DFT results

crystal  space group  case  functional  result
(001) A15 Ta surface  -  5.9 Å film  GGA-PBEsol  mean NN distance 2.602 Å; geometric slab thickness excluding atomic radii 5.068 Å; min. internuclear distance 2.534 Å
(10-10) hexagonal NbC surface  P6₃/mmc, No. 194  16.2 Å film  GGA-PBE  mean NN distance 2.212 Å; geometric slab thickness excluding atomic radii 14.77 Å; min. internuclear distance 2.152 Å
(100) triclinic La₃SiI₅ surface  P-1, No. 2  7.8 Å film  r2SCAN meta-GGA  mean NN distance 2.974 Å; geometric slab thickness excluding atomic radii 7.172 Å; min. internuclear distance 2.230 Å
(110) pyrite-type ZnSe₂ surface  -  4.4 Å film  GGA-PBEsol  mean NN distance 2.416 Å; geometric slab thickness excluding atomic radii 4.406 Å; min. internuclear distance 2.398 Å
(10-10) wurtzite AlN surface  P6₃mc, No. 186  8.1 Å film  GGA-PBEsol  mean NN distance 1.823 Å; geometric slab thickness excluding atomic radii 6.202 Å; min. internuclear distance 1.768 Å
CoFe  R-3m  (11-20) surface, 8.9 Å film  GGA-PBE  mean NN distance 2.438 Å; geometric slab thickness excluding atomic radii 7.638 Å; min. internuclear distance 2.362 Å
CoPtNi  P2/m  (001) surface, 19.2 Å film  GGA-PBE  mean NN distance 2.539 Å; geometric slab thickness excluding atomic radii 16.98 Å; min. internuclear distance 2.510 Å
FeAsTe₃  -  isolated sheet  GGA-PBE  mean NN distance 2.562 Å; separation of the outermost nuclei along the surface normal 3.035 Å; cell length a 6.854 Å; mean nearest-neighbor distance dNN(As) 2.480 Å
Ga2AlSbAs2  I-4m2  (100) surface, 4.1 Å film  r2SCAN meta-GGA  mean NN distance 2.431 Å; geometric slab thickness excluding atomic radii 3.557 Å; min. internuclear distance 2.379 Å
(100) orthorhombic NbW surface  Cmmm, No. 65  8.0 Å film  GGA-PBEsol  mean NN distance 2.668 Å; geometric slab thickness excluding atomic radii 6.299 Å; min. internuclear distance 2.611 Å
(11-20) rhombohedral CaMg surface  R-3m, No. 166  11.1 Å film  GGA-PBE  mean NN distance 3.374 Å; geometric slab thickness excluding atomic radii 9.434 Å; min. internuclear distance 3.265 Å
(110) beta-SrSi₂ surface  I4₁/amd, No. 141  7.8 Å film  r2SCAN meta-GGA  mean NN distance 2.605 Å; geometric slab thickness excluding atomic radii 6.393 Å; min. internuclear distance 2.296 Å
(10-10) hexagonal TiS surface  P6₃/mmc, No. 194  11.1 Å film  GGA-PBEsol  mean NN distance 2.396 Å; geometric slab thickness excluding atomic radii 10.30 Å; min. internuclear distance 2.323 Å
(11-20) hexagonal AuAg surface  P-6m2, No. 187  4.4 Å film  GGA-PBE  mean NN distance 2.848 Å; geometric slab thickness excluding atomic radii 2.857 Å; min. internuclear distance 2.814 Å
(110) orthorhombic TiTaGe₂Si₂ surface  F222, No. 22  4.2 Å film  r2SCAN meta-GGA  mean NN distance 2.561 Å; geometric slab thickness excluding atomic radii 3.079 Å; min. internuclear distance 2.521 Å
(11-20) trigonal InGa₂AsSb₂ surface  P3m1, No. 156  6.6 Å film  GGA-PBE  mean NN distance 2.622 Å; geometric slab thickness excluding atomic radii 5.304 Å; min. internuclear distance 2.468 Å
(100) monoclinic Hf₂N₂O surface  C2/m, No. 12  11.1 Å film  GGA-PBEsol  mean NN distance 2.074 Å; geometric slab thickness excluding atomic radii 9.735 Å; min. internuclear distance 1.954 Å
(001) monoclinic ordered Hf₀.₅Ti₀.₅O₂ surface  P2/c, No. 13  10.3 Å film  GGA-PBE  mean NN distance 1.947 Å; geometric slab thickness excluding atomic radii 8.685 Å; min. internuclear distance 1.828 Å
(100) orthorhombic TaW surface  Cmmm, No. 65  9.6 Å film  r2SCAN meta-GGA  mean NN distance 2.703 Å; geometric slab thickness excluding atomic radii 7.933 Å; min. internuclear distance 2.640 Å
(001) cubic Li surface  Fm-3m, No. 225  4.3 Å film  GGA-PBEsol  mean NN distance 3.036 Å; geometric slab thickness excluding atomic radii 2.138 Å; min. internuclear distance 3.036 Å
(110) zinc-blende CdS surface  -  10.3 Å film  GGA-PBEsol  mean NN distance 2.483 Å; geometric slab thickness excluding atomic radii 8.553 Å; min. internuclear distance 2.449 Å
(110) orthorhombic PtGe₂ surface  Pnnm, No. 58  12.7 Å film  GGA-PBEsol  mean NN distance 2.503 Å; geometric slab thickness excluding atomic radii 11.13 Å; min. internuclear distance 2.460 Å
Pt2GeSi  Pmc21  (010) surface, 6.0 Å film  DFT-LDA  mean NN distance 2.351 Å; geometric slab thickness excluding atomic radii 4.440 Å; min. internuclear distance 2.299 Å
Zn2Al3  Immm  (001) surface, 21.2 Å film  GGA-PBEsol  mean NN distance 2.765 Å; geometric slab thickness excluding atomic radii 19.62 Å; min. internuclear distance 2.736 Å